{"compound": "InGaZnO4 (amorphous, quench rate = 270 K/ps)", "system": "O atom (neighbours Ga at 1.86 Å (which has 4 O), Ga at 2.10 Å (4 O), In at 2.16 Å (6 O), In at 2.23 Å (6 O); 2.35 Å from the defect) at interstitial H (charge -1; as H on metal; nearest metals Ga at 1.7 Å, Ga at 1.8 Å, Ga at 2.5 Å, In at 2.8 Å and Ga at 3.2 Å)", "method": "r2SCAN ΔSCF", "remark": "not checked against measurements; a learned potential made the glass; usually not the lowest form at this charge; includes a lasting rearrangement of the glass; without the cell's charged background, about 0.2 eV higher per unit of positive charge", "core-level O 1s binding-energy shift (relative to its element's mean in the defect-free film) [eV]": 0.45}